First-principles data

Compound; System; Method; Remark; Result
CHCCCH(ads) on Rh(100); -; optB88-vdW//rev-vdW-DF2; the same calculation in rev-vdW-DF2 missed its lab check; "Ead (negative = bound) -4.74 eV; formation energy relative to CH4(g) and H2(g) 3.97 eV"
SiH2Cl2 on the bare Ge(111) (2×2) adatom–rest-atom surface; adsorbed as the whole molecule, 0.60 per square nanometre; r2SCAN+rVV10; "this method missed its lab check; at best metastable, as a reacted form is lower in r2SCAN+rVV10"; energy of adsorption, negative when adsorption is favorable -0.40 eV